According to ωB97X-D3(BJ), the transition state of the gas-phase reaction Si(CH3)2(N(CH3)2)2 + SiH3NHSiH3 → Si(CH3)2(N(CH3)2)(N(SiH3)2) + HN(CH3)2 (singlet path; second reactant: a molecular model of an imide bridge; surface modeled: silicon nitride) has a length of the breaking Si–N bond of 1.95 Å, a breaking-bond Si-N MBO of 0.69, a length of the breaking H–N bond of 1.89 Å, a breaking-bond H-N MBO of 0.07, a d(Si–N) of the forming bond of 2.28 Å and a Mayer bond order of the forming Si-N bond of 0.43.

At the B3LYP-D4/C-PCM level, the fifth transition state in the aqueous cleavage of the Si-N bond of Si(NHSiH3)2(OH)-NHSiH3 (a cluster model of silicon nitride) by HF with H3PO4 (3 further explicit waters, etchant at 1 mol/L, its parts already together, associative path; at this point: Si-N breaks) shows a Si–N distance to the leaving group of 2.574 Å and an unsigned wavenumber of the imaginary mode of 103 cm⁻¹.

According to B3LYP-D4/C-PCM, intermediate 1 for Si-N scission in Si(NHSiH₃)F₂-NHSiH₃ (Si3N4 cluster model) by aqueous OH⁻ (3 further explicit waters, etchant at 1 mol/L, associative path; at this point: adduct) has a Si–N distance to the leaving group of 1.755 Å, a Si–O bond distance (new bond) of 1.696 Å and a ∠(new ligand–central atom–leaving group) of 118 deg.

According to B3LYP-D4/C-PCM, the second intermediate in the aqueous cleavage of the Si-N bond of Si(OH)2F-NHSiH3 (a cluster model of silicon nitride) by F⁻ (3 further explicit waters, etchant at 1 mol/L, associative path; at this point: adduct) has a Si–N distance to the leaving group of 1.984 Å.

According to B3LYP-D4/C-PCM, the first intermediate in the aqueous cleavage of the Si-N bond of Si(NHSiH3)2(NH2)-NHSiH3 (a cluster model of silicon nitride) by HF (3 further explicit waters, etchant at 1 mol/L, associative path; at this point: adduct) has a Si–N distance to the leaving group of 1.763 Å, a Si–F bond distance (new bond) of 1.747 Å and a ∠(new ligand–central atom–leaving group) of 89 deg.

According to B3LYP-D4/C-PCM, the second transition state in the aqueous cleavage of the Si-N bond of Si(NH2)2F-NHSiH3 (a cluster model of silicon nitride) by F⁻ with NH4⁺ (3 further explicit waters, etchant at 1 mol/L, its parts already together, associative path; at this point: H transfer) has a Si–N distance to the leaving group of 1.830 Å and an unsigned wavenumber of the imaginary mode of 1058 cm⁻¹.

At the B3LYP-D4/C-PCM level, the fourth intermediate in the aqueous cleavage of the Si-N bond of Si(NH2)2-NH in the ring Si(NH2)2NH(SiH2NH)2 (a cluster model of silicon nitride) by HF (3 further explicit waters, etchant at 1 mol/L, associative path; at this point: adduct) shows a Si–N distance to the leaving group of 2.073 Å, a Si–F bond distance (new bond) of 1.719 Å and a ∠(new ligand–central atom–leaving group) of 176 deg.

According to B3LYP-D4/C-PCM, the intermediate in the aqueous cleavage of the Si-N bond of SiCl(OH)2-NHSiH3 (a cluster model of nitride with leftover Cl) by OH⁻ (3 further explicit waters, etchant at 1 mol/L, associative path; at this point: adduct) has a Si–N distance to the leaving group of 1.735 Å.

According to B3LYP-D4/C-PCM, the second transition state in the aqueous cleavage of the Si-N bond of Si(OH)3-NH2 (a cluster model of silicon nitride) by OH⁻ with N(CH3)4⁺ (3 further explicit waters, etchant at 1 mol/L, its parts already together, associative path; at this point: H transfer) has a Si–N distance to the leaving group of 1.865 Å and an unsigned wavenumber of the imaginary mode of 862 cm⁻¹.

According to B3LYP-D4/C-PCM, the second intermediate in the aqueous cleavage of the Si-N bond of SiF3-N(SiH3)2 (a cluster model of silicon nitride) by HF with HCl (3 further explicit waters, etchant at 1 mol/L, its parts already together, associative path; at this point: adduct) has a Si–N distance to the leaving group of 1.944 Å.

According to B3LYP-D4/C-PCM, the first transition state in the aqueous cleavage of the Si-N bond of SiCl(OH)2-NHSiH3 (a cluster model of nitride with leftover Cl) by acid hydrolysis with H3O⁺ (3 further explicit waters, etchant at 1 mol/L, associative path; at this point: Si-O forms) has a Si–N distance to the leaving group of 1.849 Å, an unsigned wavenumber of the imaginary mode of 131 cm⁻¹, an incipient Si–O bond length of 2.342 Å and an angle of the bond being formed to the leaving-group bond of 175 deg.

At the ωB97X-D3(BJ) level, the reactant complex of the gas-phase ligand exchange SiH3N(CH3)2 + AlI3 → SiH3I + Al(N(CH3)2)I2 (singlet) shows a scissile Si–N bond distance of 1.82 Å, a Mayer bond index of the Si-N bond that the reaction cleaves of 0.83, a scissile Al–I bond distance of 2.48 Å, a Mayer bond index of the Al-I bond that the reaction cleaves of 1.11, a Si–I distance (bond formed in the reaction) of 3.64 Å and a Si-I Mayer bond order (bond formed by the reaction) of 0.05.

According to B3LYP-D4/C-PCM, the fifth intermediate in the aqueous cleavage of the Si-N bond of Si(NH2)3-NHSi(CH3)3 (a cluster model of SiCN) by acid hydrolysis with H3O⁺ (3 further explicit waters, etchant at 1 mol/L, associative path; at this point: adduct) has a Si–N distance to the leaving group of 1.974 Å, a Si–O bond distance (new bond) of 1.666 Å and a ∠(new ligand–central atom–leaving group) of 89 deg.

According to B3LYP-D4/C-PCM, the first TS of Si-N bond scission by H₃PO₄ in aqueous solution (Si(OH)F₂-NHSiH₃ cluster model of silicon nitride) (3 further explicit waters, etchant at 1 mol/L, associative path; at this point: Si-O forms) has a Si–N distance to the leaving group of 1.709 Å, an unsigned wavenumber of the imaginary mode of 116 cm⁻¹, an incipient Si–O bond length of 2.321 Å and an angle of the bond being formed to the leaving-group bond of 80 deg.

At the B3LYP-D4/C-PCM level, the fifth intermediate in the aqueous cleavage of the Si-N bond of SiF3-NHSiH3 (a cluster model of silicon nitride) by water (helped by H2SO4) (3 further explicit waters, etchant at 1 mol/L, its parts already together, associative path; at this point: adduct) shows a Si–N distance to the leaving group of 1.938 Å, a Si–O bond distance (new bond) of 1.650 Å and a ∠(new ligand–central atom–leaving group) of 88 deg.

According to B3LYP-D4/C-PCM, the first transition state in the aqueous cleavage of the Si-N bond of Si(OSiH3)3-NHSiH3 (a cluster model of silicon oxynitride) by water (helped by H3PO4) (3 further explicit waters, etchant at 1 mol/L, associative path; at this point: Si-O forms) has a Si–N distance to the leaving group of 1.866 Å, an unsigned wavenumber of the imaginary mode of 109 cm⁻¹, an incipient Si–O bond length of 2.288 Å and an angle of the bond being formed to the leaving-group bond of 178 deg.

According to B3LYP-D4/C-PCM, the second transition state (TS2) for breaking the Si-N bond of the Si3N4 model cluster SiF₃-N(SiH₃)₂ with H₂PO₄⁻(aq) (3 further explicit waters, etchant at 1 mol/L, associative path; at this point: H transfer) has a Si–N distance to the leaving group of 1.722 Å and an unsigned wavenumber of the imaginary mode of 482 cm⁻¹.

At the B3LYP-D4/C-PCM level, the first transition state in the aqueous cleavage of the Si-N bond of SiF2-NH in the ring SiF2NH(SiH2NH)2 (a cluster model of silicon nitride) by HF (3 further explicit waters, etchant at 1 mol/L, associative path; at this point: Si-F forms and H transfer) shows a Si–N distance to the leaving group of 1.717 Å, an unsigned wavenumber of the imaginary mode of 147 cm⁻¹, an incipient Si–F bond length of 2.512 Å and an angle of the bond being formed to the leaving-group bond of 75 deg.

According to B3LYP-D4/C-PCM, the second transition structure in the reaction where H₃PO₄ cleaves the Si–N bond of Si(NH₂)(OH)₂–NH₂ (a molecular model of silicon nitride) in water (3 further explicit waters, etchant at 1 mol/L, associative path; at this point: 2 H transfers) has a Si–N distance to the leaving group of 1.968 Å and an unsigned wavenumber of the imaginary mode of 1005 cm⁻¹.

At the B3LYP-D4/C-PCM level, the second transition state in the aqueous cleavage of the Si-N bond of Si(NH2)3-N(CH3)2 (a cluster model of SiCN) by HF2⁻ (3 further explicit waters, etchant at 1 mol/L, associative path; at this point: Si-N breaks) shows a Si–N distance to the leaving group of 2.573 Å and an unsigned wavenumber of the imaginary mode of 48 cm⁻¹.

At the B3LYP-D4/C-PCM level, the third activated complex formed as the HF₂⁻ ion breaks the Si–N bond of Si(NH₂)F₂-NH₂ (a cluster mimicking silicon nitride) in aqueous solution (3 further explicit waters, etchant at 1 mol/L, associative path; at this point: Si-F forms) shows a Si–N distance to the leaving group of 1.919 Å, an unsigned wavenumber of the imaginary mode of 112 cm⁻¹, an incipient Si–F bond length of 2.515 Å and an angle of the bond being formed to the leaving-group bond of 72 deg.

At the B3LYP-D4/C-PCM level, the seventh transition state in the aqueous cleavage of the Si-N bond of Si(NH2)F2-NHSiH3 (a cluster model of silicon nitride) by water (helped by H3PO4) (3 further explicit waters, etchant at 1 mol/L, associative path; at this point: H transfer) shows a Si–N distance to the leaving group of 1.959 Å and an unsigned wavenumber of the imaginary mode of 615 cm⁻¹.

At the B3LYP-D4/C-PCM level, the third intermediate in the aqueous cleavage of the Si-N bond of Si(NH2)F2-N(SiH3)2 (a cluster model of silicon nitride) by HF (3 further explicit waters, etchant at 1 mol/L, associative path; at this point: adduct) shows a Si–N distance to the leaving group of 1.976 Å, a Si–O bond distance (new bond) of 1.728 Å and a ∠(new ligand–central atom–leaving group) of 93 deg.

According to B3LYP-D4/C-PCM, the second transition state in the aqueous cleavage of the Si-N bond of Si(NHSiH3)2(OH)-NHSiH3 (a cluster model of silicon nitride) by water (helped by NH4⁺) (3 further explicit waters, etchant at 1 mol/L, associative path; at this point: Si-N breaks) has a Si–N distance to the leaving group of 2.442 Å and an unsigned wavenumber of the imaginary mode of 117 cm⁻¹.

At the B3LYP-D4/C-PCM level, the second intermediate in the aqueous cleavage of the Si-N bond of Si(NH2)F2-NH2 (a cluster model of silicon nitride) by HF with H3O⁺ (3 further explicit waters, etchant at 1 mol/L, its parts already together, associative path; at this point: adduct) shows a Si–N distance to the leaving group of 1.948 Å.

According to B3LYP-D4/C-PCM, the first intermediate in the aqueous cleavage of the Si-N bond of Si(NH2)2F-NHSiH3 (a cluster model of silicon nitride) by HF2⁻ (1 further explicit water, etchant at 1 mol/L, associative path; at this point: adduct) has a Si–N distance to the leaving group of 1.745 Å.

According to ωB97X-D3(BJ), the gas-phase reaction SiCl3(CH2CH2CH3) + Si(NH2)4 → SiCl2(NH2)(CH2CH2CH3) + SiCl(NH2)3 (second reactant: a molecular model of an amino group; surface modeled: silicon nitride) has a Si-N distance (new bond, first product) of 1.70 Å, a Mayer bond order of the first product's new silicon–nitrogen bond of 1.28, a Hirshfeld partial charge on the Si atom of the first product of 0.40 e, a new Si–Cl bond length in the second product of 2.07 Å, a Si–Cl Mayer bond order in the second product (new bond) of 1.10 and a Hirshfeld charge of the silicon atom in the second product of 0.44 e.

According to B3LYP-D4/C-PCM, the third activated complex formed as water breaks the Si–N bond of SiF₃-N(SiH₃)₂ (a cluster mimicking silicon nitride) with the help of HF in an aqueous medium (3 further explicit waters, etchant at 1 mol/L, associative path; at this point: Si-O forms) has a Si–N distance to the leaving group of 1.954 Å, an unsigned wavenumber of the imaginary mode of 87 cm⁻¹, an incipient Si–O bond length of 3.042 Å and an angle of the bond being formed to the leaving-group bond of 86 deg.

At the B3LYP-D4/C-PCM level, the fifth intermediate in the aqueous cleavage of the Si-N bond of Si(OSiH3)2(NH2)-NHSiH3 (a cluster model of silicon oxynitride) by water (helped by H3PO4) (3 further explicit waters, etchant at 1 mol/L, associative path; at this point: adduct) shows a Si–N distance to the leaving group of 1.976 Å.

According to B3LYP-D4/C-PCM, the first transition state in the aqueous cleavage of the Si-N bond of SiF3-N(SiH3)2 (a cluster model of silicon nitride) by water (helped by NH4⁺) (3 further explicit waters, etchant at 1 mol/L, associative path; at this point: Si-O forms) has a Si–N distance to the leaving group of 1.692 Å, an unsigned wavenumber of the imaginary mode of 122 cm⁻¹, an incipient Si–O bond length of 2.311 Å and an angle of the bond being formed to the leaving-group bond of 88 deg.

At the B3LYP-D4/C-PCM level, the first intermediate along the Si–N bond-breaking pathway for SiF₃-N(SiH₃)₂ (SiN_x cluster model) + H₃PO₄ in water (3 further explicit waters, etchant at 1 mol/L, associative path; at this point: adduct) shows a Si–N distance to the leaving group of 1.728 Å, a Si–O bond distance (new bond) of 1.696 Å and a ∠(new ligand–central atom–leaving group) of 122 deg.

At the B3LYP-D4/C-PCM level, the second intermediate in the aqueous cleavage of the Si-N bond of Si(NH2)2(OH)-NHSiH3 (a cluster model of silicon nitride) by acetic acid (3 further explicit waters, etchant at 1 mol/L, associative path; at this point: adduct) shows a Si–N distance to the leaving group of 1.738 Å.